DFT results

With DFT (PBEsol), we obtain for LaPdZn2Si (No. 44) an incompressibility of 103 GPa.